DFT results

According to r2SCAN with spin–orbit coupling, AgSbO3 [No. 227] (remark: The undoped crystal's own electrons and holes change the coefficient by 10 μV/K or more up to 10¹⁸ per cm³ at 600 K and up to 10¹⁹ at 900 K, and the second set's often at heavier doping and lower temperature too. Those values, of which some even have their sign reversed, hang on the gap, and on giving electrons and holes the same relaxation time. r2SCAN usually makes a gap too narrow. HSE06 gives these bands a gap of 2.00 eV; The holes are so heavy that they may hop rather than move in bands, which the calculation assumes) has a S_undoped(600 K) with DOS scattering of -629 uV/K and a S_undoped(900 K) with DOS scattering of -393 uV/K.